Calculated properties

compound & symmetry & system & theory & result & expt. \\
\hline
La2NiTiO6 & R-3 & - & r2SCAN+U & cell volume per atom 12 A^3/atom & - \\
cubic Cs2NiCl6 & Fm-3m & - & DFT-PBE & formation enthalpy -1.2 eV per atom & - \\
orthorhombic RaSrHf2O6 & Pmma & - & DFT (r2SCAN) & ε_inf 4.25; lowest optical phonon frequency at Γ -44 1/cm; top of the phonon spectrum at Γ with the LO–TO correction applied 822 1/cm & - \\
rhombohedral LiLuS2 & R-3m & - & r2SCAN+rVV10 & density ρ 5.35 g/cc; E_compound − E_competing phases -82 meV/atom; cohesive energy 5.20 eV per atom & - \\
hexagonal MnB3 & P-6m2 & - & DFT (r2SCAN) & cell volume per atom 7 A^3/atom & - \\
hexagonal NaLaS2 & P6_3mc & - & DD-r2SCANH with spin-orbit coupling & DD-r²SCANH Eg(min. direct) − Eg(fundamental) 0.27 eV & - \\
tetragonal KCaBi & P4/nmm & - & DFT-PBE & cell volume per atom 42 A^3/atom & - \\
monoclinic RbSc2SbS5 & C2/m & - & hybrid DFT (HSE06) & calculated bandgap energy 2.1 eV & - \\
triclinic CuCl4 & P-1 & - & r2SCAN+rVV10 & formation enthalpy -0.5 eV per atom & - \\
tetragonal Eu8Bi4H2O & I4/mmm & - & r2SCAN+rVV10 & magnetic moment per atom 3.7 Bohr magnetons per atom & - \\
UIr3 & Pm-3m & - & DFT (r2SCAN) & formation enthalpy -0.7 eV per atom & - \\
rhombohedral Y2FeBr2 & R-3m & spin-unpolarized & r2SCAN+rVV10 & formation enthalpy -0.8 eV per atom & - \\
orthorhombic BaLu2S4 & Cmcm & - & r2SCAN+rVV10 & density ρ 6.00 g/cc; E_compound − E_competing phases 34 meV/atom; cohesive energy 5.81 eV per atom & BaLu2S4 (CaFe2O4 type, Pnma): density 5.99 g/cm³ (X-ray density) \\
HPO2F2 & Cmc21 & - & rev-vdW-DF2 & density ρ 1.59 g/cc; E_compound − E_competing phases 0 meV/atom & - \\
tetragonal AgBiOS & P4/nmm & - & r2SCAN+rVV10 & formation enthalpy -0.8 eV per atom & - \\
orthorhombic U2CuGa3 & Pmm2 & - & DFT (r2SCAN) & largest local moment 2.42 μB; μ0M 0.61 T; magnitude of the spin polarization at the Fermi level 6 %; energetic preference for ferromagnetism over the lowest-lying alternative ordering 9 meV per magnetic atom & - \\